{"formula": "Ga4SeS3", "sg": "P3m1", "case": "+1.5% biaxial strain in the (0001) plane, other dimensions held", "xc": "PET-OMat-S+D3(BJ) (machine-learned potential)", "lowest optical phonon at the zone centre (negative if imaginary) [cm⁻¹]": 20.31}
{"formula": "BiLa2", "sg": "I4/mmm", "xc": "PBE", "density of states within about 0.2 eV of the Fermi level [states/eV per atom]": 1.341}
{"formula": "PtSnS2Se2", "case": "2D sheet", "xc": "rSCAN", "mean electron mass [electron masses]": 0.51}
{"formula": "ZrGe2S2O4", "sg": "P1", "xc": "PBEsol", "hole mass (harmonic mean over directions) [m_e]": 1.733}